Calculated properties

gaseous Ga(O2CH)2, name: bis(formato)gallium by binary-encounter-Bethe (BEB) theory on G0W0 levels//ωB97X-D3(BJ) (remark: this method missed its lab check) → peak total electron-impact ionization cross section 13.0 Å²
gaseous TeBr(NH2), name: amidobromotellurium by binary-encounter-Bethe (BEB) theory on G0W0 levels//ωB97X-D3(BJ) (remark: this method missed its lab check) → peak total electron-impact ionization cross section 12.7 Å²